Simulation summary

Ni(CH2CHCH)* → Ni* + CH2CHCH* on the Al/Ni-terminated NiAl(110) surface with 6.4 Al(CH3) nm⁻² preadsorbed, lateral cell area: 0.94 nm² / harmonic transition-state theory on r2SCAN+rVV10//rev-vdW-DF2 (remark: the same calculation in rev-vdW-DF2 missed its lab check on clean surfaces' barriers; the layer rearranges into a higher form than its reference, and a lower one may exist; an adsorbed state may be short-lived) / log10 of the rate constant of the forward reaction in s⁻¹ at 200 °C: 7.3 / log10 of the rate constant of the forward reaction in s⁻¹ at 300 °C: 8.3 / log10 of the rate constant of the forward reaction in s⁻¹ at 400 °C: 9.1 / log10(k_rev/s⁻¹) at 300 °C, per site at unit coverages: 6.7